DFT results

Within r²SCAN+rVV10, amorphous Ge25Si18Te39S18 (remark: a learned potential made the glass) is found to have a mass density (ρ) of 4.198 g/cm³, a Young's modulus of 20.457 GPa, a mean coordination number (MCN) of 2.853, an average bond length of 2.511 Å and an energy of formation from the elements of -0.117 eV per atom. Within r²SCAN+rVV10, a-Hf16.7Zr10.3Si6.3O66.7 (remark: a learned potential made the glass) is found to have a mass density (ρ) of 6.93 g/cm³. a-Mg19.7Si18.5Ti2.9O51.8N7.1 was studied in a learned potential, where its mass density (ρ) equals 2.784 g/cm³, its atomic number density ρ0 equals 81.201 atoms/nm³ and its average cation coordination equals 4.479. FeTa metallic glass (atomic ratio Fe:Ta = 89:11) was studied in r²SCAN (remark: a learned potential made the glass), where its mass density (ρ) equals 9.107 g/cm³, its mean coordination number (MCN) equals 12.689, its average bond length equals 2.626 Å and its energy of formation from the elements equals 0.120 eV per atom. amorphous Si92Ta8 oxide was studied in a learned potential, where its mass density (ρ) equals 2.589 g/cm³, its atomic number density ρ0 equals 65.000 atoms/nm³ and its average cation coordination equals 4.082. Within r²SCAN+rVV10, a-Ta17.1Zr7.9Al6.6O68.4 (remark: a learned potential made the glass) is found to have a mass density (ρ) of 6.548 g/cm³, a Young's modulus of 115.868 GPa, an average cation CN of 5.656, an average bond length of 1.988 Å and an energy of formation from the elements of -3.203 eV per atom. amorphous Si51Mg40Ta9 oxide was studied in a learned potential, where its mass density (ρ) equals 3.161 g/cm³, its atomic number density ρ0 equals 75.542 atoms/nm³ and its average cation coordination equals 4.453. a-SnGeSe (atomic ratio Sn:Ge:Se = 14:17:69) was studied in r²SCAN+rVV10 (remark: a learned potential made the glass), where its mass density (ρ) equals 4.521 g/cm³, its Young's modulus equals 16.987 GPa, its mean coordination number (MCN) equals 2.617, its average bond length equals 2.459 Å and its energy of formation from the elements equals -0.222 eV per atom. a-GaSbSe (atomic ratio Ga:Sb:Se = 8:14:78) was studied in a learned potential, where its mass density (ρ) equals 4.681 g/cm³ and its atomic number density ρ0 equals 33.474 atoms/nm³. Within r²SCAN+rVV10, a-GeSbTe (atomic ratio Ge:Sb:Te = 18:6:76) (remark: a learned potential made the glass) is found to have a mass density (ρ) of 5.534 g/cm³, a Young's modulus of 18.816 GPa, a mean coordination number (MCN) of 2.553, an average bond length of 2.748 Å and an energy of formation from the elements of 0.068 eV per atom. Within r²SCAN+rVV10, a-GeSiTeSe (atomic ratio Ge:Si:Te:Se = 5:15:45:35) (remark: a learned potential made the glass; the alloy has partly unmixed) is found to have a mass density (ρ) of 4.55 g/cm³. FeCrB metallic glass (atomic ratio Fe:Cr:B = 65:9:26) was studied in r²SCAN (remark: a learned potential made the glass), where its mass density (ρ) equals 7.12 g/cm³.